Within rev-vdW-DF2, the band of the Si-O stretch of OH bonded to Si (mixed with the bend of OH bonded to Si; motion of the slab's own bonds; one mode per cell) at the reacting site before the step O-MoCl3(OH)* + H2O → O-MoCl2(OH)2* + HCl (earlier: MoCl5 binds at O-H and loses Cl as HCl, then H2O replaces the grafted group's Cl with OH, releasing HCl) on SiO2(101) (α-cristobalite, 4.9 single silanols/nm²) (slab model with a cell area of 1.6 nm²) is found to have a d_avg of the bonds involved in the stretching mode of 1.636 Å.
Within r2SCAN molecular dynamics, one impact of a neutral 25 eV Ar atom on initially bare TiN(100), after 11.2 exchanges per nm² of N for 2 O (normal incidence, trajectory passing 1.72 Å from an O atom 0.4 Å above the top and 1.61 Å from an O atom 0.2 Å above the top, slab at 0 K, depth measured down from the host's highest atom, negative above it) (remark: one trajectory, not a mean) is found to have a distance of the incident particle from the nearest target atom 1.2 fs into the simulation of 3.60 Å, a distance of the incident particle from the nearest target atom 7.1 fs into the simulation of 3.04 Å, a distance of the incident particle from the nearest target atom 13 fs into the simulation of 2.54 Å, a distance of the incident particle from the nearest target atom 19 fs into the simulation of 2.16 Å, a distance of the incident particle from the nearest target atom 26.6 fs into the simulation of 1.72 Å and a distance of the incident particle from the nearest target atom 29.4 fs into the simulation of 1.63 Å.
the aqueous cleavage of the Si-Si bond of SiF-Si at a corner of a ten-atom cage cut from silicon and capped with H, as on a (111) face (a cluster model of silicon) by HF with H3O⁺ (extra explicit H2O: 3, etchant: 1 mol/L, preassociated, mechanism: associative, path: alternative to lowest found) was studied in ωB97M-V/SMD//B3LYP-D4 (remark: this method missed its lab check; rough, as a constrained structure stands in for a saddle), where its Gibbs free energy barrier at 25 °C (largest rise from the reactants or any preceding minimum) equals 123.1 kJ/mol.
A free-standing 1.91 nm thick (110) film of OsAl (space group Pm-3m) (9 atomic layers) was studied in RPBE on rescaled r2SCAN geometries (remark: this method missed its lab check on elements' work functions), where its work function Φ equals 4.74 eV.
Within rev-vdW-DF2, Al(CH3CH(CH2)CH3)2(acac) adsorbed on Al/Cu-terminated η2-CuAl(001) (axes b < c < a) (acac: acetylacetonate) (remark: this method missed its lab check) is found to have an adsorption energy E_ads (negative = bound) of -2.44 eV and a formation energy (reference phases: Al(s), CH4(g), H2O(g), H2(g)) of 6.10 eV.
CH3CHCH2 on Si-terminated PtSi(011) (cell axes b < a < c) pre-covered with 12.7 Pt/nm² (periodic surface cell of 1.58 square nanometres) was studied in rev-vdW-DF2 (remark: the surface itself rearranges; the layer rearranges into a lower form than its reference; the layer has a lower arrangement that the search missed; the layer is metastable), where its shortest C-Pt distance (adsorbate C, surface Pt) equals 2.12 Å, its longest intra-adsorbate C-H bond length equals 1.11 Å and its r_max(C–C), adsorbate-internal bonds equals 1.51 Å.
Within LAK on r2SCAN geometries, an O atom (bonded to 2 In, 1 Ga and 1 Zn; 3.04 Å from the defect) at an O vacancy (charge 0; the missing O was bonded to 1 In and 2 Ga; nearest metals Ga at 1.7 Å, Ga at 1.8 Å, In at 2.6 Å, In at 3.2 Å and Zn at 3.5 Å) in a-In–Ga–Zn–O with cation ratio In:Ga:Zn = 2:3:1 (remark: such values missed their lab check; a learned potential made the glass) is found to have a ¹⁷O C_Q of 3.68 MHz.
Within HSE06 hybrid DFT, C on O's site next to Y on Hf's site in HfZrO4 (space group Pc) (an ordered alloy, in its lowest form at each charge) (remark: not checked against measurements) is found to have a charge-state -1 relaxation volume, Fermi level pinned to the valence band edge of 10.5 Å³, a defect relaxation volume in charge state -1 at E_F = E_CBM of 8.8 Å³, a rate of change of the formation energy with equibiaxial tensile strain in (001), charge -1, Fermi level at the top of the valence band of -84 meV/% and a ∂E_form/∂ε for [100] uniaxial loading with free lateral relaxation, tensile strain positive, charge -1, Fermi energy at the VBM of -51 meV/%.